DFT results

compound & space group & method & result \\
\hline
In2 Li2 Zn1 & P4/m & r²SCAN & solar-weighted absorptance of a planar surface 17 %; plasmonic figure of merit −ε′/ε″ at 250 nm 2.30; optical reflectivity at a wavelength of 250 nm 75 %; visible light transmittance of a film 10 nm thick 18 %; reflectance difference between polarizations at 250 nm 4 points \\
indium telluride chloride & Pnnm & derived from perturbation theory for the dielectric response (r²SCAN) & birefringence in the layer plane 0.202 \\
SrRhPb3 & P-6m2 & PBEsol & calculated density 9.54 g/cm^3; density of states at the Fermi energy 0.76 per eV per atom \\
Mg2 Pd5 Zn3 & Cmmm & r²SCAN & ρ_el-ph (T = 300 K, lowest-resistivity direction) 3.16 uOhm cm; maximum-to-minimum directional resistivity ratio 2.03; Ziman resistivity ρ_e-ph at T = 77 K (r²SCAN) 0.85 uOhm cm; r2SCAN relative temperature coefficient of the electron-phonon resistivity, d(ln ρ)/dT, at 300 K 0.355 % per K; τ_Drude (300 K, r2SCAN) 24.8 fs; r2SCAN plasma frequency 6.45 eV \\